First-principles data

Formula  Space group  System  Method  Distance from the P atom to its nearest neighbour, C (charge -3) [Å]
Si2CN4  Aea2  P_i  r2SCAN meta-GGA  1.88